formula; system; method; substitution energy [eV]
Chevrel-phase SrMo6Se8; P-for-Se substitution (P_{Se}) (3-fold site), substitution level 1/16; HSE06; 1.22